Simulation summary

Compound & Symmetry & System & Functional & Net spin moment of the cell [μB] & Largest spin moment on one atom [μB] \\
\hline
Cd$_{4}$MnSe$_{4}$Te & I$\bar{4}$ & arsenic-on-tellurium substitution, 1 out of 4 & DFT-PBEsol & 19 & 4.119 \\